DFT results

cubic Hf-Au-Al compound Hf3Au2Al [Fd-3m], point defect Cu_Au, 1 in every 8 substituted
functional: MACE-MPA-0 (machine-learned potential)
ΔE_sub: 0.58 eV

TaMoS4 [R3m], Bi substituting for Ta, 1 in 4
functional: rVV10
ΔE_sub: 5.01 eV

rhombohedral Co-Ni-Cu compound Co4NiCu [R3], point defect Rh_Co (next to 6 Co, 3 Cu and 3 Ni), 1 in every 16 substituted
functional: BLYP
remark: doubtful: it includes the strain energy of another functional's geometry
ΔE_sub: 0.03 eV

trigonal Sc4InAlN6 (scandium indium aluminum nitride) [P3m1], point defect O_N (site 1 of 6), 1 in every 24 substituted
functional: HSE06
remark: doubtful: it includes the strain energy of another functional's geometry
ΔE_sub: -2.61 eV

TaCoCuAl [P4mm], Au substituting for Co, 1 in 8
functional: r²SCAN+rVV10
ΔE_sub: 0.85 eV

Hf3Sb [P1], Sn substituting for Sb, 1 in 8
functional: PBEsol
ΔE_sub: 0.51 eV

monoclinic RhNbSe2Te2 [Pm], point defect Cl_Se (next to 2 Nb and 1 Rh), 1 in every 8 substituted
functional: rev-vdW-DF2
ΔE_sub: -0.07 eV

MoPt2Si3 [Pmc21], W substituting for Mo, 1 in 4
functional: MACE-MPA-0 (machine-learned potential)
ΔE_sub: 0.62 eV